DFT results

Within r2SCAN meta-GGA, hexagonal GaZnCe (P6<sub>3</sub>/mmc, hexagonal) is found to have a density of states at the Fermi energy of 0.32 per eV per atom. Within r2SCAN meta-GGA, Zr3Co8Cu (R3m) is found to have a density of states at the Fermi energy of 0.97 per eV per atom. Within r2SCAN meta-GGA, tetragonal AgIrSrGe (P4/nmm, tetragonal) is found to have a density of states at the Fermi energy of 0.43 per eV per atom. orthorhombic Pd<sub>4</sub>Ba<sub>3</sub>As<sub>4</sub> (Pmmm, orthorhombic) was studied in r2SCAN meta-GGA, where its density of states at the Fermi energy equals 0.32 per eV per atom. Within r2SCAN meta-GGA, tetragonal Nb<sub>5</sub>Si<sub>2</sub>P (I4/mcm, tetragonal) is found to have a density of states at the Fermi energy of 0.52 per eV per atom. orthorhombic Mo<sub>3</sub>Sc<sub>4</sub> (Cmme, orthorhombic) was studied in r2SCAN meta-GGA, where its density of states at the Fermi energy equals 0.81 per eV per atom. Within r2SCAN meta-GGA, cubic AlZnRhNi (F-43m, cubic) is found to have a density of states at the Fermi energy of 0.45 per eV per atom. cubic AuMg<sub>7</sub> (Fm-3m, cubic) was studied in r2SCAN meta-GGA, where its density of states at the Fermi energy equals 0.45 per eV per atom.